{"compound": "chromium copper selenide (CrCu₃Se₄)", "space_group": "P-43m, #215", "method": "MS-B86bl", "formation energy [eV per atom]": -0.25}
{"compound": "GaAl3N2Sb2", "space_group": "P-4m2", "method": "DFT (PBEsol)", "formation energy [eV per atom]": -0.56}
{"compound": "Ta2W5", "space_group": "I4/mmm", "method": "DFT (r2SCAN)", "formation energy [eV per atom]": -0.06}
{"compound": "ScGa2AlN4", "space_group": "R-3m", "method": "SCAN", "remark": "doubtful: it includes the strain energy of another functional's geometry", "formation energy [eV per atom]": -0.96}
{"compound": "CsHgInBr6", "space_group": "P312", "method": "r2SCAN+D3(BJ)-ATM", "formation energy [eV per atom]": -1.27}
{"compound": "Ti₂WGe₂Si₄", "space_group": "C222, #21", "method": "DFT (r2SCAN)", "formation energy [eV per atom]": -0.36}
{"compound": "SrMgAgSn₂ intermetallic", "space_group": "I-4m2, #119", "method": "WC", "formation energy [eV per atom]": -0.47}
{"compound": "YPt₂Li intermetallic", "space_group": "I4/mmm, #139", "method": "DFT-LDA", "formation energy [eV per atom]": -0.90}
{"compound": "BaAgGaGe2", "space_group": "I-4m2", "method": "r2SCAN+SOC", "formation energy [eV per atom]": -0.39}
{"compound": "Ti₄GaSiC₂", "space_group": "P-6m2, #187", "method": "DFT-LDA", "formation energy [eV per atom]": -0.87}
{"compound": "CsAuTe₂Se", "space_group": "C2/c, #15", "method": "DFT (PBEsol)", "formation energy [eV per atom]": -0.41}
{"compound": "KNa2SbO4", "space_group": "I-42m", "method": "DFT (PBEsol)", "formation energy [eV per atom]": -1.61}